First-principles data

1. BaAg2SiSe2S2 (C2): r2SCAN V/N 24.9 Å^3/atom
2. Y2IrSi (Amm2): r2SCAN E_form -0.93 eV/atom